Computed values

compound  symmetry  system  theory  remark  result
Nb7Ru6B8  P6/m  (12-31) surface  r²SCAN  -  surface energy 2.85 J/m²
Zn16AgSi15O48  P1, no. 1  -  r²SCAN  -  bulk modulus 81 GPa
Nd2MgTiO6  P21/c  interstitial Cu  r²SCAN  4f moments left out  change of the cell's net moment with one Cu atom added 1 μB
GaZn3AgS5  P1, no. 1  -  GLLB-SC  -  calculated excess of the least direct gap over the band gap in GLLB-SC 0.00 eV
HfZr2Mn8Al  P3m1  (10-11) surface  r²SCAN  -  surface energy 1.92 J/m²
WLuO4  P-1, no. 2  -  HSE06  -  calculated least direct gap 2.04 eV; density 9.43 g/cm³; energy above competing phases 111 meV/atom
ordered In0.5GaAl0.5O3  Cm, no. 8  -  HSE06  -  calculated band gap 4.02 eV
SnZrO3  R-3, no. 148  -  HSE06+D3  -  calculated least direct gap 3.70 eV; calculated band gap with spin-orbit coupling 2.80 eV; density 5.16 g/cm³; energy above competing phases 187 meV/atom
Ba2Y2Zn8O13  Cm  -  DD-RSH-CAM with spin-orbit coupling  -  calculated excess of the least direct gap over the band gap by DD-RSH-CAM 0.00 eV
V15NbSi8O56  R3, no. 146  -  r²SCAN  -  energy of formation -2.59 eV per atom
Mg2P2Se6  R-3, no. 148  -  G0W0 from r2SCAN  -  calculated band gap by G0W0 3.61 eV
NbZrTe4  C2/m, no. 12  -  r2SCAN+D4  -  density 6.59 g/cm³; energy above competing phases 47 meV/atom; states at Fermi level 0.53 per eV per atom